{"compound": "amorphous In-Ga-Zn-O (In:Ga:Zn = 2:3:1)", "system": "Ga atom (bonded to 5 O; 3.31 Å from the defect) at an O vacancy with one H 5.5 Å away (charge +1; as H on metal; the missing O was bonded to 1 In and 2 Ga; the metals nearest to the vacant site are Ga at 1.8 Å, Ga at 2.1 Å, In at 2.3 Å, Ga at 2.8 Å and Ga at 3.3 Å)", "method": "r2SCAN meta-GGA", "remark": "not checked against measurements; a learned potential made the glass; without the cell's charged background, about 0.2 eV higher per unit of positive charge; with the core hole its sign may differ", "initial-state Ga 1s core-level shift (CLS) from the mean Ga binding energy in the defect-free film [eV]": -0.04, "change in the atom's initial-state Ga 1s binding energy on introducing the defect [eV]": 0.07}
{"compound": "non-crystalline In-Zn oxide of metal composition In:Zn = 5:1", "system": "metal with a share of the trapped electrons at an O vacancy holding one H (charge -1; with two electrons trapped on metals)", "method": "LAK on r2SCAN geometries", "remark": "such values missed their lab check, which had only other elements; a learned potential made the glass; most sites may ionize in a larger cell; some sites aren't minima in HSE06; most sites are probably less stable than at charge +1", "mean absolute nuclear quadrupole coupling constant C_Q of indium-115 across 21 sites where that atom is indium [MHz]": 253, "¹¹⁵In C_Q magnitude (min. of 21 In sites) [MHz]": 150, "¹¹⁵In quadrupole coupling e²qQ/h (C_Q), largest magnitude among 21 sites occupied by In [MHz]": 431, "site-to-site variation in the absolute ¹¹⁵In quadrupole coupling constant C_Q (1σ, 21 indium sites) [MHz]": 71, "¹¹⁵In C_Q magnitude (mean of the 5 sites with 3 O neighbors) [MHz]": 301, "¹¹⁵In C_Q magnitude (mean of the 12 sites with 4 O neighbors) [MHz]": 225}
{"compound": "CH3OH(ads) → CH2OH(ads) + H(ads) on Ru(0001) at a CO precoverage of 9.8 nm⁻²", "system": "surface cell area 1.02 nm²", "method": "r2SCAN+rVV10//rev-vdW-DF2", "remark": "the same calculation in rev-vdW-DF2 missed its lab check on clean surfaces' barriers; any barrier to entering the layer is left out", "transition-state level on the energy profile, with the gas-phase reactant as zero [eV]": -0.07}
{"compound": "isolated Cu adatom on Al(111) under 3% biaxial tensile strain", "method": "r2SCAN+rVV10", "nearest-neighbour distance to Al at the saddle point for the most facile hop [Å]": 2.34, "saddle-point height over the outermost atom of the clean surface, lowest-energy hopping path [Å]": 1.53, "net atomic charge from Bader analysis at the saddle of the easiest hop [e]": -1.19, "adatom spin moment magnitude (Hirshfeld) at the lowest-barrier hopping saddle point [μB]": 0.00}
{"compound": "4H-SiC", "space_group": "P63mc", "system": "Ag_C, 4H host, defect with net charge +3 on the hexagonal carbon lattice site", "method": "r2SCAN + T-matrix", "remark": "not checked against measurements; the defect's scattering is probably a little low; a charged defect's resonance can depend on the cell's size", "frequency of the lowest phonon-scattering resonance, sharp or broad, determined from scattering phase shifts [THz]": 1.8}
{"compound": "amorphous In-Ga-Zn-O (In:Ga:Zn = 1:3:2)", "system": "O atom (bonded to 2 Ga and 1 Zn; to 2 Ga and 2 Zn without the defect; 3.93 Å from the defect) at interstitial H (charge -1; as H on metal; nearest metals Ga at 1.6 Å, Zn at 1.8 Å, Ga at 3.1 Å, In at 3.2 Å and Ga at 3.3 Å)", "method": "r2SCAN meta-GGA", "remark": "such values missed their lab check; a learned potential made the glass; usually not the lowest form at this charge", "¹⁷O C_Q [MHz]": 4.60, "η (EFG)": 0.48}
{"compound": "clean c-TaN(100) with a distorted structure", "system": "surface N atom (bonded to 5 Ta, and to W of the adsorbate; 0.5 Å below the adsorbate-free surface's top heavy atom) beside intact adsorbed WF6, surface coverage 0.65 nm⁻²", "method": "RPBE ΔSCF on r2SCAN+rVV10 geometries", "remark": "its lab check passed, but had no case like this; the thin slab distorts; the surface is metastable, as it has a lower form; a lower magnetic state wasn't used; the slab is probably too thin, so it may be 0.4 eV off; a bond of the surface opens", "N 1s core-level binding energy (CLBE, Fermi-level reference, aligned to one measured peak) [eV]": 397.59, "N 1s binding energy shift relative to the substrate peak [eV]": -0.86}
{"compound": "the gas-phase dissociation tmeda⁺ → (CH3)2NCH2CH2 + NMe2⁺ (rearranged)", "system": "parent molecule: tetramethylethylenediamine", "method": "ωB97M-V//ωB97X-D3(BJ)", "remark": "not checked against measurements", "dissociation energy at 0 K [eV]": 1.84}
{"compound": "non-crystalline Ga-Zn oxide of metal composition Ga:Zn = 1:5", "system": "O atom (bonded to 1 Ga and 2 Zn; 3.45 Å from the defect) at an O vacancy (charge +2; the missing O was bonded to 4 Zn; nearest metals Zn at 2.1 Å, Zn at 2.6 Å, Zn at 2.7 Å, Zn at 2.8 Å and Zn at 3.4 Å)", "method": "r2SCAN meta-GGA", "remark": "not checked against measurements; a learned potential made the glass; without the cell's charged background, about 0.2 eV higher per unit of positive charge; with the core hole its sign may differ", "initial-state O 1s core-level shift (CLS) from the mean O binding energy in the defect-free film [eV]": -0.07, "change in the atom's initial-state O 1s binding energy on introducing the defect [eV]": 0.21}
{"compound": "O-doped Σ7 (321)[-111] symmetric tilt grain boundary of fcc Ir", "system": "taking the place of iridium atoms, 1.21 solute atoms per square nanometre", "method": "LAK + Landauer transport", "remark": "the same calculation in r2SCAN missed its lab check on pure metals' clean boundaries; may not be converged", "segregation-induced change in GB specific resistance [fΩ m²]": 0.031, "area-normalized resistance [fΩ m²]": 0.848, "mean electron reflectivity [%]": 62.6, "Landauer G/A [×10¹⁵ S/m²]": 0.7380}
{"compound": "dissociation of aqueous [WO2(C2H4NO2)(C2H5NO2)(OH)] into H⁺ and [WO3(C2H4NO2)(C2H5NO2)]⁻", "system": "ligand, in any protonation state: glycinate", "method": "LC-ωPBE-D3(BJ)/SMD//B3LYP-D4 with no outer waters and a literature proton hydration energy", "remark": "the same calculation in ωB97M-V/SMD missed its lab check; the method's mean absolute error on like measurements is 4.1 log units", "dissociation constant (pKa, 25 °C)": 7.2}
{"compound": "In-vacancy defect near the interface of pseudomorphically strained In0.5Ga0.5As on InP(001)", "system": "in In0.5Ga0.5As, 2.2 Å from interface 1, bonded to 4 As atoms", "method": "r2SCAN meta-GGA", "remark": "one site in one model; one charge is only metastable; a nearby site is lower; a lower state of another sort isn't counted; the same calculation in HSE06 missed its lab check", "ε(-2/-3) − E_VBM, In0.5Ga0.5As [eV]": 0.42}
{"compound": "a-Si3N4 surface model with NH2 and NH terminations (areal densities of 4.3 and 4.3 nm⁻², respectively)", "system": "band of the Si-N stretch of NH2 bonded to Hf and Si (one mode per cell) at the reacting site after the step N-H* + HfCl4 → N-HfCl3* + HCl, cell area 1.2 nm²", "method": "DFT (PBEsol)", "remark": "one small patch, and a learned potential made the glass; the product may have lower forms", "d_avg of the bonds involved in the stretching mode [Å]": 1.779}
{"compound": "a-HfO2 on a-InGaZnO4", "system": "O atom (bonded to 1 Ga at 1.80 Å, 1 Hf at 1.98 Å and 1 In at 2.23 Å; 2.2 Å from the defect's centre; 0.8 Å into the amorphous InGaZnO4 from the interface) at an O vacancy (charge +2; 0.9 Å into the amorphous InGaZnO4 from the interface) in a stack", "method": "PBEsol ΔSCF on HSE06 geometries", "remark": "atoms' shifts narrowly missed their lab check; one small model of the interface; includes a wider rearrangement of the stack", "EB(O 1s, with defect) − EB(O 1s, same atom without defect) [eV]": 0.29, "ΔEB^initial(O 1s) vs. the same atom without the defect [eV]": 0.27, "O 1s ΔBE, final-state part (with defect minus without, same atom) [eV]": 0.02}
{"compound": "N substituting for O near the SiO2/Al0.25Ga0.75N interfaces on both polar faces", "system": "2.2 Å into the amorphous SiO2 from interface 1, the metal face, (0001), of Al0.25Ga0.75N against SiO2, at a site bonded to 2 Si, Fermi level at the VBM of Al0.25Ga0.75N, against N2 molecules and O2 molecules", "method": "HISS", "remark": "one site in one model; not checked against measurements", "ΔEf, charge state +1 [eV]": 3.64, "ΔEf, charge state 0 [eV]": 5.27}
{"compound": "diamond (C)", "system": "Sn_C-V_C, lowest formation energy configuration for each q", "method": "HSE06 hybrid DFT", "change in charged-state formation energy at EF = VBM, q = -2, hydrostatic ΔV/V = -1.5% [meV]": 504, "change in charged-state formation energy at EF = VBM, q = -2, hydrostatic ΔV/V = +1.5% [meV]": -497, "E_f(ε) − E_f(0) for charge state q = -2 with EF at the VBM, biaxial strain ε = -2% in the (001) plane, most favorable orientation [meV]": 880, "E_f(ε) − E_f(0) for charge state q = -2 with EF at the VBM, biaxial strain ε = +2% in the (001) plane, most favorable orientation [meV]": -1684, "formation enthalpy change of the defect in charge state -2 with uniaxial loading along [110] to -1% strain, preferred orientation, Fermi energy at the valence-band edge [meV]": 26, "formation enthalpy change of the defect in charge state -2 with uniaxial loading along [110] to +1% strain, preferred orientation, Fermi energy at the valence-band edge [meV]": -574}